Computed values

Os₃Ir intermetallic [P6₃/mmc], (0001)-oriented surface, sites: 1 by RPA, on RPBE's structures -> RPA adsorption energy of H₂O -0.46 eV, RPA adsorption energy of NH₃ -1.09 eV, RPA adsorption energy difference (H₂O minus NH₃) 0.63 eV